r²SCAN predicts that CuTiLa2As2O2 (space group P-4m2, #115) has a Drude plasma energy ħΩ_p of 1.43 eV, a √⟨v_F²⟩ of 2.65 ×10⁵ m/s, a ρλ of 65.7 ×10⁻¹⁶ Ω m², a min. plasma freq. of 0.20 eV, an ωp,max of 1.75 eV and a ρλ product along the best axis of 44.1 ×10⁻¹⁶ Ω m².

r²SCAN gives IrYLa (space group C2/m, #12) a Drude plasma energy ħΩ_p of 3.80 eV, a √⟨v_F²⟩ of 3.72 ×10⁵ m/s, a ρλ of 14.0 ×10⁻¹⁶ Ω m², a min. plasma freq. of 3.10 eV, an ωp,max of 4.71 eV and a ρλ product along the best axis of 10.5 ×10⁻¹⁶ Ω m².

r²SCAN predicts that ZrTa2Tc3 (space group P4/mmm) has a Drude plasma energy ħΩ_p of 5.47 eV, a √⟨v_F²⟩ of 6.42 ×10⁵ m/s, a ρλ of 12.3 ×10⁻¹⁶ Ω m², a min. plasma freq. of 4.66 eV, an ωp,max of 5.83 eV and a ρλ product along the best axis of 11.2 ×10⁻¹⁶ Ω m².

r2SCAN+rVV10 predicts that Ca4La2Sb3O2 (space group I4/mmm) has a Drude plasma energy ħΩ_p of 2.19 eV, a √⟨v_F²⟩ of 4.22 ×10⁵ m/s, a ρλ of 45.8 ×10⁻¹⁶ Ω m², a min. plasma freq. of 0.13 eV, an ωp,max of 2.68 eV and a ρλ product along the best axis of 30.6 ×10⁻¹⁶ Ω m².

r²SCAN predicts that Ru2FeV3 (space group Cmmm, #65) has a Drude plasma energy ħΩ_p of 3.14 eV, a √⟨v_F²⟩ of 2.53 ×10⁵ m/s, a ρλ of 14.1 ×10⁻¹⁶ Ω m², a min. plasma freq. of 2.95 eV, an ωp,max of 3.32 eV and a ρλ product along the best axis of 11.9 ×10⁻¹⁶ Ω m².

r²SCAN gives Ba2PtAuAl4 (space group Amm2) a Drude plasma energy ħΩ_p of 3.76 eV, a √⟨v_F²⟩ of 5.14 ×10⁵ m/s, a ρλ of 19.5 ×10⁻¹⁶ Ω m², a min. plasma freq. of 2.68 eV, an ωp,max of 4.52 eV and a ρλ product along the best axis of 14.3 ×10⁻¹⁶ Ω m².

r²SCAN predicts that Sc4C2SbS (space group P-6m2, #187) has a Drude plasma energy ħΩ_p of 3.36 eV, a √⟨v_F²⟩ of 6.94 ×10⁵ m/s, a ρλ of 35.7 ×10⁻¹⁶ Ω m², a min. plasma freq. of 0.75 eV, an ωp,max of 4.08 eV and a ρλ product along the best axis of 24.9 ×10⁻¹⁶ Ω m².

r²SCAN gives Zn2Ag (space group C2/m, #12) a Drude plasma energy ħΩ_p of 8.52 eV, a √⟨v_F²⟩ of 13.3 ×10⁵ m/s, a ρλ of 9.35 ×10⁻¹⁶ Ω m², a min. plasma freq. of 7.96 eV, an ωp,max of 8.83 eV and a ρλ product along the best axis of 8.58 ×10⁻¹⁶ Ω m².

r²SCAN gives InIrRuHf (space group F-43m, #216) a Drude plasma energy ħΩ_p of 1.61 eV, a √⟨v_F²⟩ of 4.20 ×10⁵ m/s and a ρλ of 91.8 ×10⁻¹⁶ Ω m².

r²SCAN predicts that Co5TiSc2B2 (space group P4/mbm, #127) has a Drude plasma energy ħΩ_p of 2.45 eV, a √⟨v_F²⟩ of 3.36 ×10⁵ m/s, a ρλ of 30.7 ×10⁻¹⁶ Ω m², a min. plasma freq. of 1.10 eV, an ωp,max of 3.95 eV and a ρλ product along the best axis of 12.6 ×10⁻¹⁶ Ω m².

r²SCAN predicts that Mg2Ni3Rh (space group R-3m) has a Drude plasma energy ħΩ_p of 4.32 eV, a √⟨v_F²⟩ of 3.45 ×10⁵ m/s, a ρλ of 9.95 ×10⁻¹⁶ Ω m², a min. plasma freq. of 4.12 eV, an ωp,max of 4.70 eV and a ρλ product along the best axis of 8.79 ×10⁻¹⁶ Ω m².

r²SCAN predicts that AlGaNi4La2 (space group P-3m1, #164) has a Drude plasma energy ħΩ_p of 4.34 eV, a √⟨v_F²⟩ of 4.22 ×10⁵ m/s, a ρλ of 12.0 ×10⁻¹⁶ Ω m², a min. plasma freq. of 3.37 eV, an ωp,max of 4.76 eV and a ρλ product along the best axis of 10.3 ×10⁻¹⁶ Ω m².

r²SCAN gives CoFeV2Zr2 (space group Amm2, #38) a Drude plasma energy ħΩ_p of 1.36 eV, a √⟨v_F²⟩ of 1.14 ×10⁵ m/s, a ρλ of 33.4 ×10⁻¹⁶ Ω m², a min. plasma freq. of 1.12 eV, an ωp,max of 1.60 eV and a ρλ product along the best axis of 26.7 ×10⁻¹⁶ Ω m².

r²SCAN gives IrSrB (space group Cmce, #64) a Drude plasma energy ħΩ_p of 2.50 eV, a √⟨v_F²⟩ of 4.17 ×10⁵ m/s, a ρλ of 36.9 ×10⁻¹⁶ Ω m², a min. plasma freq. of 1.29 eV, an ωp,max of 2.94 eV and a ρλ product along the best axis of 27.9 ×10⁻¹⁶ Ω m².

r2SCAN+rVV10 gives AuTe2S (space group P-1, #2) a Drude plasma energy ħΩ_p of 3.00 eV, a √⟨v_F²⟩ of 5.34 ×10⁵ m/s, a ρλ of 31.7 ×10⁻¹⁶ Ω m², a min. plasma freq. of 1.82 eV, an ωp,max of 4.46 eV and a ρλ product along the best axis of 16.1 ×10⁻¹⁶ Ω m².

r²SCAN predicts that SrPd2PtAs (space group P4/nmm) has a Drude plasma energy ħΩ_p of 3.53 eV, a √⟨v_F²⟩ of 4.42 ×10⁵ m/s, a ρλ of 18.7 ×10⁻¹⁶ Ω m², a min. plasma freq. of 3.13 eV, an ωp,max of 4.23 eV and a ρλ product along the best axis of 12.5 ×10⁻¹⁶ Ω m².